First-principles data

crystal  system  functional  remark  result
tetragonal (P42/nmc) HfO2:Al with Al at a cation-site fraction of 6.25% and compensating V_O at an O-site fraction of 1.56%  clamped to the polar phase's (001) plane at +3% biaxial strain, in its own lowest orientation, one quasi-random Hf30Al2O63 cell  r²SCAN+rVV10  the tetragonal cell is distorted, and is tetragonal only on average  average Bader charge of Al 2.58 e; average Bader charge of Hf 2.73 e; average Bader charge of O -1.38 e
wurtzite AlN doped with Sc (25% of all cation sites), with the dopants restricted to alternating c-planes  stress-free, Al36Sc12N48 cell  r²SCAN+rVV10  -  average Bader charge of Al 2.49 e; average Bader charge of Sc 1.87 e; average Bader charge of N -2.34 e
Mg-Ti codoped zincblende Al0.67Sc0.33N with 2.08% and 2.08% of the cations replaced, respectively  stress-free, one quasi-random Al30Sc16TiMgN48 cell  r²SCAN+rVV10  -  average Bader charge of Al 2.48 e; average Bader charge of Sc 1.86 e; average Bader charge of Mg 1.69 e; average Bader charge of Ti 2.02 e; average Bader charge of N -2.25 e
wurtzite AlN co-doped with Sr (12.5% of cation sites) and Ti (12.5% of cation sites)  stress-free, one quasi-random Al36Sr6Ti6N48 cell  r²SCAN+rVV10  -  average Bader charge of Al 2.49 e; average Bader charge of Ti 2.02 e; average Bader charge of Sr 1.41 e; average Bader charge of N -2.29 e
layered hexagonal (flat-constrained) AlN anion-doped with O on 6.25% of anion sites and charge-compensated by vacancies on 2.08% of cation sites  stress-free, Al47N45O3 cell  r²SCAN+rVV10  -  average Bader charge of Al 2.53 e; average Bader charge of N -2.53 e; average Bader charge of O -1.77 e
antipolar orthorhombic ZrO2 (Pbca) with 6.25 cat.% Al, 6.25 cat.% Ga and charge-compensating oxygen vacancies (3.12% of O sites)  stress-free, one quasi-random Zr28Al2Ga2O62 cell  r²SCAN+rVV10  -  average Bader charge of Al 2.59 e; average Bader charge of Zr 2.68 e; average Bader charge of Ga 1.97 e; average Bader charge of O -1.36 e
polar orthorhombic (Pca21) ZrO2 with Al on 6.25% of the cation sites and W on 3.12% of the cation sites  stress-free, one quasi-random Zr29Al2WO64 cell  r²SCAN+rVV10  -  average Bader charge of Al 2.60 e; average Bader charge of Zr 2.69 e; average Bader charge of W 3.14 e; average Bader charge of O -1.35 e
layered hexagonal phase of AlN containing calcium at 8.33% and silicon at 8.33% of the cation sites, constrained to stay flat  clamped to the wurtzite phase's (0001) plane at -3% biaxial strain, one quasi-random Al40Ca4Si4N48 cell  r²SCAN+rVV10  -  average Bader charge of Al 2.49 e; average Bader charge of Ca 1.43 e; average Bader charge of Si 3.12 e; average Bader charge of N -2.45 e
tetragonal (P42/nmc) Hf0.5Zr0.5O2:Al with Al at a cation-site fraction of 12.5% and compensating V_O at an O-site fraction of 3.12%  clamped to the polar phase's (111) plane at 0% biaxial strain, in its own lowest orientation, one quasi-random Hf14Zr14Al4O62 cell  r²SCAN+rVV10  the tetragonal cell is distorted, and is tetragonal only on average  average Bader charge of Al 2.58 e; average Bader charge of Hf 2.73 e; average Bader charge of Zr 2.69 e; average Bader charge of O -1.39 e
cation-anion co-doped bulk Al0.67Sc0.33N in the graphite-like hexagonal phase (sheets held planar, Mg replacing 8.33% of cations and O replacing 8.33% of anions)  stress-free, one quasi-random Al28Sc16Mg4N44O4 cell  r²SCAN+rVV10  -  average Bader charge of Al 2.51 e; average Bader charge of Sc 1.89 e; average Bader charge of Mg 1.71 e; average Bader charge of N -2.29 e; average Bader charge of O -1.60 e
tetragonal (P42/nmc) ZrO2 with Al on 18.8% of the cation sites and compensating vacancies on 4.69% of the O sites  stress-free, one quasi-random Zr26Al6O61 cell  r²SCAN+rVV10  the tetragonal cell is distorted, and is tetragonal only on average  average Bader charge of Al 2.59 e; average Bader charge of Zr 2.68 e; average Bader charge of O -1.40 e
La-doped layered hexagonal AlN (16.7% of cation sites, layers held flat)  clamped to the wurtzite phase's (0001) plane at -1% biaxial strain, one quasi-random Al40La8N48 cell  r²SCAN+rVV10  -  average Bader charge of Al 2.48 e; average Bader charge of La 1.81 e; average Bader charge of N -2.37 e